Task: estimate the r²SCAN result for O5 Si2 Zn1 (Cmme, orthorhombic).
Answer: calculated bandgap energy 4.89 eV

Q: What does r2SCAN+rVV10 give for Cl1 N3 S4 (Cmcm, orthorhombic)?
A: The calculated bandgap energy is 1.77 eV.

Q: What does HSE give for BeAl2O4 (Pnma)?
A: The calculated bandgap energy is 8.38 eV.
Experiment gives it a band gap of 9.0 eV (chrysoberyl, single crystal).

Task: estimate the HSE result for Ac5 Ge8 (Ama2, orthorhombic).
Answer: calculated bandgap energy 0.00 eV

Task: estimate the r2SCAN+rVV10 result for Ag1 Bi2 S6 Ta1 (P21, monoclinic).
Answer: calculated bandgap energy 0.98 eV

Task: estimate the HSE result for Cs2 S1 (Fm-3m, cubic).
Answer: calculated bandgap energy 2.86 eV

Q: What does r²SCAN give for Ag1 F6 Na1 Si1 (Pnma, orthorhombic)?
A: The calculated bandgap energy is 3.95 eV.

Q: What does r²SCAN give for Ca1 Ge1 O4 (P1, triclinic)?
A: The calculated bandgap energy is 0.91 eV.

Q: What does r²SCAN give for ScN (P63/mmc)?
A: The calculated bandgap energy is 0.06 eV.
Experimentally, ScN (Fm-3m) has a band gap of 0.9 eV.

Task: estimate the r2SCAN+rVV10 result for As3 Sc1 Se6 (P-1, triclinic).
Answer: calculated bandgap energy 0.95 eV

Task: estimate the r2SCAN+rVV10 result for As3 Ga2 Sb1 (P3m1, trigonal).
Answer: calculated bandgap energy 0.00 eV

Task: estimate the HSE result for SiS (Cmcm).
Answer: calculated bandgap energy 0.74 eV

Q: What does HSE give for K3 Mg3 Mn2 P9 Zn7 (P3m1, trigonal)?
A: The calculated bandgap energy is 0.69 eV.

Task: estimate the r2SCAN+U result for KV(HPO3)2 (Cmc21).
Answer: calculated bandgap energy 1.28 eV

Q: What does HSE give for O9 V2 W2 (R-3c, rhombohedral)?
A: The calculated bandgap energy is 0.71 eV.

Q: What does r²SCAN give for Ga1 N5 Si3 (P21, monoclinic)?
A: The calculated bandgap energy is 4.26 eV.

Q: What does r²SCAN give for Ba1 Cu3 Nb1 O5 (I4mm, tetragonal)?
A: The calculated bandgap energy is 0.00 eV.

Q: What does r²SCAN give for Li4 O3 (R3m, rhombohedral)?
A: The calculated bandgap energy is 0.00 eV.

Q: What does r²SCAN give for K2 Mo3 Na2 O12 V1 (P4mm, tetragonal)?
A: The calculated bandgap energy is 0.00 eV.

Task: estimate the r²SCAN result for O5 Sr2 Y2 (C2/m, monoclinic).
Answer: calculated bandgap energy 4.27 eV

Q: What does r²SCAN give for Be2 Mg3 N4 O1 Si1 (P3m1, trigonal)?
A: The calculated bandgap energy is 4.69 eV.

Q: What does GW (G0W0 from r2SCAN) give for B6C2F12 (R-3)?
A: The calculated bandgap energy is 11.10 eV.

Q: What does r2SCAN+U give for Fe1 Lu4 O10 Sb1 (Pm, monoclinic)?
A: The calculated bandgap energy is 1.73 eV.

Task: estimate the r2SCAN+rVV10 result for Bi2 C1 (Pc, monoclinic).
Answer: calculated bandgap energy 0.00 eV

Q: What does r²SCAN give for InSi (P-43n)?
A: The calculated bandgap energy is 0.00 eV.

Q: What does r²SCAN give for Al2Ge3N4 (Pca21)?
A: The calculated bandgap energy is 0.29 eV.

Task: estimate the r²SCAN result for NiGe4 (I4/mmm).
Answer: calculated bandgap energy 0.00 eV

Task: estimate the r2SCAN+rVV10 result for Ag5SbPON (P21).
Answer: calculated bandgap energy 0.00 eV

Task: estimate the r²SCAN result for Ge1 O6 Ru1 Si1 (P21, monoclinic).
Answer: calculated bandgap energy 0.00 eV

Q: What does HSE give for Ba1 Hg1 O2 (I4/mcm, tetragonal)?
A: The calculated bandgap energy is 2.70 eV.

Q: What does r2SCAN+rVV10 give for Ge3 Mo1 P5 (P-3, trigonal)?
A: The calculated bandgap energy is 0.00 eV.

Task: estimate the r²SCAN result for Al4 Fe3 Rh1 (I4/mmm, tetragonal).
Answer: calculated bandgap energy 0.00 eV